Compound; Space group; System; Method; Remark; Change in arsenic 3d binding energy from its perfect-crystal value [eV]
CuAu-I ordered In₀.₅Ga₀.₅As; P4̄m2; iridium substituting for gallium (Ir_{Ga}), In and Ga in alternate (001) planes (the real alloy is mostly random), charge +2, atom: As with 1 Ir at 2.37 Å, 1 Ga at 2.56 Å and 2 In at 2.70 Å, 2.4 Å from the defect; HSE06 ΔSCF on r²SCAN geometries; "such values missed their lab check; one k-point can split like atoms by about 0.3 eV"; 0.75
zinc-blende GaAs; F-43m; N on As's site next to Zn on Ga's site, charge -1, atom: As with 3 Ga at 2.43 to 2.46 Å and 1 Zn at 2.51 Å, 2.5 Å from the defect; PBEsol ΔSCF on r²SCAN geometries; "such values missed their lab check; one k-point can split like atoms by about 0.3 eV"; -0.48